TiVFe<sub>2</sub> (space group P4/mmm, tetragonal), (001) plane strained biaxially by +2% by PBEsol -> N(E) within ~0.2 eV of E<sub>F</sub> 0.954 states/eV per atom, mean Fermi speed 2.507 10⁵ m/s, spin polarisation in the vicinity of the Fermi level 57.70 %, highest spin magnetic moment among all atomic sites 0.558 Bohr magnetons, mean in-plane stress σ<sub>∥</sub> (positive = tensile) 6.415 GPa